1. CoRuSi2 (R3): r2SCAN meta-GGA magnetic moment 0.25 μB/atom
2. Ga7AlSb4As4 (P2): r2SCAN+rVV10 magnetic moment 0.00 μB/atom
3. LiSr3Y3Sn5O18 (P21/m): HSE06 hybrid DFT magnetic moment 0.00 μB/atom
4. ZrMnCo4Ga2 (R-3m): r2SCAN meta-GGA magnetic moment 0.66 μB/atom
5. PrIr2Si2 (Pnma): r2SCAN meta-GGA (remark: 4f moments left out) magnetic moment 0.00 μB/atom
6. Mg6MnO8 (Fm-3m): r2SCAN+U magnetic moment 0.00 μB/atom
7. TbGaAl (P-6m2): r2SCAN meta-GGA (remark: 4f moments left out) magnetic moment 0.00 μB/atom
8. Be7SiN6 (P-4m2): r2SCAN meta-GGA magnetic moment 0.00 μB/atom
9. Cs2I4O11 (P1): HSE06 hybrid DFT magnetic moment 0.00 μB/atom
10. CuMg4O5 (C2/m): r2SCAN+U+rVV10 (remark: the magnetic order is undecided) magnetic moment 0.10 μB/atom
11. Ba2Pt2Au (Cmce): r2SCAN meta-GGA magnetic moment 0.00 μB/atom
12. MnCoNi6 (P4/mmm): r2SCAN meta-GGA magnetic moment 1.27 μB/atom